Computed values

Q: What does r²SCAN+rVV10, averaged at 300 K give for Tl2InGaF6 in Fm-3m?
A: The mean hole mass is 3.82 mₑ.

Task: estimate the r²SCAN+rVV10, averaged at 300 K result for sodium hexachlorostannate(IV) in R3, no. 146.
Answer: mean hole mass 14.87 mₑ

Q: What does r²SCAN+rVV10, averaged at 300 K give for PbPo(BO3)2 in R-3, no. 148?
A: The mean hole mass is 0.84 mₑ.

Q: What does r²SCAN+rVV10, averaged at 300 K give for HgThV2O8 in I-4m2, no. 119?
A: The mean hole mass is 7.81 mₑ.

Task: estimate the r²SCAN+rVV10, averaged at 300 K result for indium(III) arsenate in I4_1/a, no. 88.
Answer: mean hole mass 4.32 mₑ

Task: estimate the r²SCAN+rVV10, averaged at 300 K result for Hg2Br2ClF in Cm, no. 8.
Answer: mean hole mass 2.50 mₑ